Calculated properties

| compound | space group | system | theory | remark | result |
|---|---|---|---|---|---|
| C4H3OsO4P | Cc, no. 9 | - | rev-vdW-DF2 | doubtful | electron band mass 3.98 m_0 |
| C6H8I4Hg2N2 | P-1, no. 2 | - | r2SCAN+D3(BJ) | - | bulk elastic modulus 9 GPa |
| WCu6Al5 | Cmmm, no. 65 | - | SG4 | - | mean atomic volume 13.2 Å³ per atom |
| CCl2F2 | Fdd2, no. 43 | under 1 GPa pressure | B1WC | - | calculated VBM–CBM gap 7.41 eV |
| MgSnC2N4 | R-3m, no. 166 | - | HSE06 hybrid DFT | - | electron band mass 0.60 m_0 |
| LaSc3As4Se4 | Pm, no. 6 | biaxially strained by +1.5% in the (010) plane | HSE06 hybrid DFT | - | calculated VBM–CBM gap 0.36 eV |
| K2N2Cl | C2/m | +0.75% uniaxial strain along [100] | r2SCAN meta-GGA | - | longest center-to-vertex distance in the K coordination polyhedron 3.133 angstrom; mean transverse normal strain -0.228 % |
| Pd4AuCuSn4 | Pm | +3.6% uniaxial strain along [010] | PET-OMat-S (machine-learned potential) | - | mean atomic volume 19.8 Å³ per atom |
| TiV2Fe | Immm, no. 71 | - | r2SCAN+rVV10 | - | density of states within about 0.2 eV of the Fermi energy 0.554 states/eV per atom; mean Fermi speed 4.528 10⁵ m/s |
| MgTiH6 | R-3 | - | DFT-LDA | - | calculated VBM–CBM gap 0.00 eV |
| MoFe2AuN | P4/mmm, no. 123 | - | PET-OMat-S (machine-learned potential) | without LO-TO splitting | highest optical phonon frequency at Γ 545 cm⁻¹ |
| MnNi6In | P4/mmm | - | PBEsol+DMFT | - | calculated VBM–CBM gap 0.00 eV |
| Li2TeF6 | P312 | - | DD-r2SCANH | - | calculated VBM–CBM gap 6.62 eV |
| V2TiZr2N5 | R3m, no. 160 | +0.75% [0001] uniaxial strain | r2SCAN meta-GGA | - | density of states within about 0.2 eV of the Fermi energy 0.505 states/eV per atom; E(ε) − E(0) 0.553 meV per atom; uniaxial tensile stress (negative in compression) 2.250 GPa |
| InCuO | Cmme, no. 67 | under 5 GPa pressure | DFT (PBEsol) | - | mean atomic volume 14.7 Å³ per atom |
| CaZnSi | P-6m2 | - | RPA@r2SCAN | doubtful: it includes the strain energy of another functional's geometry | ΔH_f -0.38 eV atom⁻¹ |
| Ti3TaAl2C2 | P-3m1, no. 164 | - | PET-MAD-S 1.6 (machine-learned potential) | - | ΔH_f -0.78 eV atom⁻¹ |
| Rb5AgO2Te | P4/mmm | - | HSE06 hybrid DFT | - | ΔH_f -0.99 eV atom⁻¹ |
| delta-WN | - | +3% [0001] uniaxial strain | optB88-vdW | - | density of states within about 0.2 eV of the Fermi energy 0.551 states/eV per atom; mean Fermi speed 6.848 10⁵ m/s; E(ε) − E(0) 13.14 meV per atom; uniaxial tensile stress (negative in compression) 15.18 GPa |
| GeZrO3 | R3m, no. 160 | - | r2SCAN meta-GGA | - | elastic modulus C13 77.58 GPa; elastic modulus C33 110.1 GPa; elastic modulus C44 36.98 GPa; Poisson's ratio (Hill) 0.337; polycrystalline longitudinal sound velocity 5.983 km s⁻¹; polycrystalline transverse sound velocity 2.970 km s⁻¹ |
| ZrTiS4 | I-4, no. 82 | - | GW (G0W0 from PBE) | - | calculated direct band gap 3.213 eV |
| LaPd2Zn2 | I4/mmm, no. 139 | - | HSE06 hybrid DFT | - | mean atomic volume 19.7 Å³ per atom |
| Rh6Pt | C2/m | - | r2SCAN meta-GGA | - | Debye temperature from elastic constants 458.7 K |
| V2PdAsS4 | P312, no. 149 | - | PET-MAD-S 1.6 (machine-learned potential) | - | mean atomic volume 16.5 Å³ per atom |